PBEsol predicts that the (311) face of L12 Fe3Pt (5.5-Å-thick slab) has a density of states within about 0.2 eV of the Fermi level of 1.117 states/eV per atom, a spin polarisation near the Fermi level of -64.41 % and a largest spin moment on one atom of 2.970 μB.
r²SCAN predicts that AgCuIn2Te4 in #121 has a shear modulus (Hill average) of 17.74 GPa, a Young's modulus (Hill average) of 47.10 GPa, an elastic constant C11 of 60.31 GPa, an elastic constant C12 of 38.72 GPa, an elastic constant C13 of 37.97 GPa and an elastic constant C33 of 59.13 GPa.
PBEsol predicts that Mo3Al8 in #12 has a density of states within about 0.4 eV of the Fermi level of 0.202 states/eV per atom.
r²SCAN gives neutral V_Cu in Ti5CuAl4 in #123 (40-atom host supercell, chemical potentials taken from the elemental phases) a formation energy of 1.77 eV.
PBEsol+DMFT gives Pt4Ni3 in #146 a largest lasting moment of a d shell in the paramagnet of 0.388 μB and a largest instantaneous moment of a d shell of 1.061 μB.
PBEsol predicts that Cd_Mg in Mg2Pt6B in #225 (1 in every 8 substituted) has a density of states within about 0.4 eV of the Fermi level of 0.485 states/eV per atom.
r²SCAN gives the (110) face of FeIr2Ni8 in #12 (10.3-Å-thick slab) a density of states within about 0.2 eV of the Fermi level of 0.950 states/eV per atom, a spin polarisation near the Fermi level of -52.99 % and a largest spin moment on one atom of 3.264 μB.
r²SCAN gives Li_Ga (5-fold site) in La2Au4ZnGa3 in #115 (1 in every 12 substituted) a density of states within about 0.4 eV of the Fermi level of 0.542 states/eV per atom.
revTPSS predicts that beta-Ti3Au in #223 has a density of states within about 0.4 eV of the Fermi level of 1.104 states/eV per atom.
HSEsol gives Ti2InN in #166 a density of states within about 0.4 eV of the Fermi level of 0.356 states/eV per atom.
r²SCAN gives Au8CdCu5Zn2 in #8 (pair in the close arrangement) a density of states within about 0.4 eV of the Fermi level of 0.292 states/eV per atom and an interaction energy of the pair (negative for attraction) of -0.215 eV.
rev-vdW-DF2 gives a two-dimensional (2D) nanosheet of orthorhombic palladium disulfide (1 monolayer) an electron affinity of 4.47 eV.
r²SCAN gives La_Sr in NaSrRhF6 in #149 (25% La doping) a lattice constant a of 5.503 Å, a lattice constant c of 5.193 Å, a mean distance from the doped site to its 6 nearest neighbours of 2.353 Å and a change in volume per atom of 0.436 %.
PBEsol+DMFT gives As_P in Sr2CuP2O8 in #12 (1 in every 4 substituted) (remark: not the ground state) a largest lasting moment of a d shell in the paramagnet of 0.853 μB and a largest instantaneous moment of a d shell of 0.936 μB.
r²SCAN+SOC gives Li_Cu in Ti2TaCu6 in #191 (5.56% Li doping) a density of states within about 0.4 eV of the Fermi level of 0.548 states/eV per atom.
PBEsol gives V2Fe5Pt in C222 (remark: doubtful) a density of 10.14 g/cm³, a mean distance to the nearest neighbour of 2.496 Å, a lattice constant a of 5.059 Å, a lattice constant b of 7.342 Å, a lattice constant c of 5.083 Å and a mean distance from Pt to its 12 nearest neighbours of 2.569 Å.
r²SCAN predicts that the (11-20) surface of Al4P2AsSb in P3m1 (8.0 Å film) has a computed smallest direct gap of 1.587 eV.
PBEsol predicts that a neutral Nb vacancy (site 1 of 2) in MgGeNb2O8 in Cm (36-atom cell) has a mean outward shift of the defect site's first shell of neighbours of 0.145 Å and a largest shift of a host atom of 0.527 Å.
HSE03 predicts that the (11-20) face of IrCo2Ni in #187 (6.5-Å-thick slab) has a density of states within about 0.2 eV of the Fermi level of 0.293 states/eV per atom, a spin polarisation near the Fermi level of 10.09 % and a largest spin moment on one atom of 2.283 μB.
r²SCAN+D3(BJ) gives neutral Ge_Si (site 1 of 7) in Ge3Si7C2 in #156 (36-atom host supercell, chemical potentials taken from the elemental phases) a formation energy of 0.17 eV.
HSE06 gives Zr3CuN in #63 a density of states within about 0.4 eV of the Fermi level of 0.483 states/eV per atom.
PBEsol gives TaNbW2 in #216 a formation energy of -0.07 eV per atom.
rVV10 predicts that As_Se (site 1 of 3) in WMoSe3Te in #164 (1 in every 24 substituted) has a computed widest gap near the Fermi level of 0.241 eV and a computed gap between filled and empty levels of 0.000 eV.
rev-vdW-DF2 predicts that La3Mo2WN6 in #12 has a density of states within about 0.4 eV of the Fermi level of 0.328 states/eV per atom.
HSE06 gives the (0001) surface of Ir2In3 in P-3m1 (22.0 Å film) (remark: doubtful: it includes the strain energy of another functional's geometry) a surface energy of 1.12 J/m².
r²SCAN gives a two-dimensional (2D) nanosheet of ZrTiS4 an electron affinity of 5.69 eV.
LDA gives the (110) face of Cd2SeTe in #122 (8.9-Å-thick slab) an ionization potential of 5.68 eV.
PBEsol gives the (111) face of vacancy-ordered double perovskite potassium hexachlorotitanate in #225 (11.2-Å-thick slab) an ionization potential of 6.75 eV.
r²SCAN+D3(BJ) predicts that Ge_Se in tetradymite-type Sb2SeTe2 (1 in every 7 substituted) has a substitution energy of 1.89 eV.
optPBE-vdW predicts that ζ′-Au5Sn (remark: doubtful: it includes the strain energy of another functional's geometry) has a formation energy of 0.00 eV per atom. In the lab, Au5Sn (R32) shows a formation enthalpy of -34.8 kJ/mol (ζ′, hcp).
r²SCAN gives MnFeB2 in #38 a formation energy of -0.39 eV per atom.
r²SCAN predicts that the (10-10) face of CmCl3 in #176 (6.4-Å-thick slab) has a surface energy of 0.15 J/m².